1. sodium ruthenium silicide NaRu3Si2 [P6/mmm, No. 191]: PW91 calculated energy gap 0.00 eV
2. molybdenum cobalt platinum silicide Mo2CoPtSi2 [R-3m, No. 166]: LDA V/N 15.5 Å³/atom
3. Hf2ZrTiO8 [Amm2]: GGA-PBEsol (remark: doubtful) directionally averaged hole effective mass (harmonic mean) 1.785 m_e
4. magnesium cadmium hafnium oxide MgCdHf2O6 [Pmn2_1, No. 31]: PET-OMAD-S (machine-learned potential) (remark: without LO-TO splitting) maximum zone-center phonon frequency (no LO-TO splitting) 756 cm-1